First-principles data

antimony-doped silicon (Fd-3m) with a substitutional dopant concentration of 2.3×10²⁰ cm⁻³ (0.463 at.%), periodically repeated neutral dopants, lattice constants fixed at the undoped r2SCAN values, no SOC
functional: DFT-r2SCAN
remark: not checked against measurements
theoretical undoped band-gap energy Eg0: 0.779 eV